compound, space group, system, functional, remark, result
Sc₂Co₃Al, R3̄m, -, optB86b-vdW, -, D(E) averaged from about 0.4 eV below to about 0.4 eV above EF 1.239 states/eV per atom
InGa₅AlSb₇, Cm, -, r2SCAN, -, computed largest gap near EF 0.283 eV; computed E_gap (HOMO-LUMO) 0.283 eV
V₂Te₃, -, two-dimensional crystal, r²SCAN+SOC, -, D(E) averaged from about 0.4 eV below to about 0.4 eV above EF 0.552 states/eV per atom
FeCo₂Al₃ (110), P4/mmm, 6.0 Å film, r2SCAN, doubtful, surface energy σ 2.08 J m⁻²
Sc₂NbB₆, P6/mmm, -, PBEsol, -, atomic volume 9.4 A^3/atom
Ca₃ZnCd₃, Imm2, -, BEEF-vdW, -, E_f -0.30 eV atom⁻¹
Cs3Cd3SCl5Br3, Cm, far pair, optB86b-vdW, -, computed largest gap near EF 1.136 eV; computed E_gap (HOMO-LUMO) 1.136 eV
MgZn₂S₃ (010), Imm2, 5.8 Å film, PBEsol, -, surface energy σ 0.55 J m⁻²
NbPd₈, -, "(100)-oriented slab, about 8 Å thick ({110} on the underlying cubic axes), with Pt for the outermost Pd", HSE06, -, D(E) averaged from about 0.2 eV below to about 0.2 eV above EF 0.802 states/eV per atom
CuAl2-type Ta₂Ni, -, "Ag substituting for Ni (Ag_Ni), 1 in 8", r2SCAN, -, substitutional energy 2.47 eV
Sr₂ZnO₂I₂, I4/mmm, "two-dimensional crystal, 1 layer", HISS+SOC, -, "computed direct gap Eg,dir 4.484 eV; reciprocal of the direction-averaged inverse hole effective mass 0.454 m_e"
Cs₅AgBr₄ (110), I4/mmm, 3.6 Å film, PBEsol, -, electron affinity 1.34 eV
Ta₅NbW₃Ru₃, Pm, -, r²SCAN+D3(BJ), "doubtful: the average over energy may be far from the value at the Fermi level itself, and can even change the other way", D(E) averaged from about 0.4 eV below to about 0.4 eV above EF 0.403 states/eV per atom
Ba₂SnTe₃ (001), C2/c, 4.5 Å film, WC, -, VBM depth below vacuum 3.61 eV
InSeF, C2/m, "sheet, 1 layer", LDA, -, electron affinity 4.48 eV
Sc₂CuSe, Cmcm, -, PBEsol, without LO-TO splitting, maximum zone-center phonon frequency (no LO-TO splitting) 266 cm^-1
BaMgBiF (100), P4/nmm, 9.3 Å film, HISS+SOC, -, VBM depth below vacuum 3.27 eV
Sc₃S₄, P1̄, "Se substituting for S (Se_S) (4-fold site), 1 in 16", HSE06, -, D(E) averaged from about 0.4 eV below to about 0.4 eV above EF 0.241 states/eV per atom
Fe₆Ga₄Si₃Ge₅, Amm2, -, SevenNet-0 (machine-learned potential), -, "maximum phonon frequency at Γ (simulation cell) 336.6 cm^-1; energy of mixing ΔE_mix (reference states: Fe₃Ga₂Si₄ and Fe₃Ga₂Ge₄, both in space group Cmcm) -2.168 meV per atom"
Y₂Pt₂Pd₄B, I4/mmm, -, MACE-MPA-0 (machine-learned potential), doubtful: the cell is unstable against strain in DFT, C44 43.97 GPa; Poisson's ratio (Hill) 0.364
Co4ZnGa3, P4/mmm, "neutral Zn vacancy, 32-atom cell, from the pure elements", PET-OMat-S (machine-learned potential), -, formation energy E_f 2.27 eV
MgSc4Ir2Cu, R-3m, "neutral Ir-on-Sc antisite (next to 1 Cu, 4 Ir, 3 Mg and 6 Sc), 32-atom cell", HSE06, -, D(E) averaged from about 0.4 eV below to about 0.4 eV above EF 0.491 states/eV per atom
calcium hydride iodide, P4/nmm, "two-dimensional crystal, 3 layers", HSE06+D3, doubtful: the cell may not be fully relaxed, "computed direct gap Eg,dir 4.735 eV"
Ti₂W₂C₃, R3m, "Hf substituting for Ti (Hf_Ti) (3-fold site), 1 in 8", r2SCAN, -, D(E) averaged from about 0.4 eV below to about 0.4 eV above EF 0.404 states/eV per atom
MnFeAl₄, P4/mmm, -, r2SCAN, -, D(E) averaged from about 0.2 eV below to about 0.2 eV above EF 0.291 states/eV per atom; spin polarisation in the vicinity of the Fermi level -32.52 %; maximum local spin moment 2.590 μB
tantalum triselenide, P2₁/m, "Y substituting for Ta (Y_Ta) (site 2 of 2), 1 in 8", HSE06, doubtful: it includes the strain energy of another functional's geometry, substitutional energy -1.08 eV
TaS2H, R3m, "sheet, 2 layers", SCAN, -, electron affinity 4.10 eV
V₃RuCN, C2, -, PBEsol+DMFT, -, long-time d-shell moment in the paramagnet (maximum over sites) 0.193 μB; highest instantaneous on-site magnetic moment of the d electrons 1.808 μB; m*/m_band 1.272
WMoRuIr, Pmmm, "Fe substituting for Ru, 1 in 8", r2SCAN, -, lattice parameter a 3.863 Å; unit-cell edge length b 3.894 Å; lattice parameter c 3.904 Å; average of the 12 shortest interatomic distances from the doping site 2.744 Å; ΔV/V (per-atom volumes) -0.322 %
Zr2Ta3Ge4, P21/c, "(100) surface, 13.0 Å film", r²SCAN+SOC, doubtful: it includes the strain energy of another functional's geometry, surface energy σ 1.68 J m⁻²
Ag₃Cu₇ (110), Pmmm, 6.1 Å film, r2SCAN, "doubtful: the cells may differ in a second way, such as a distortion that only some of them made, so their differences needn't come from the stated change", surface energy σ 1.38 J m⁻²
BaSr4Ca8, C2/m, -, HSE06, -, computed band gap 0.00 eV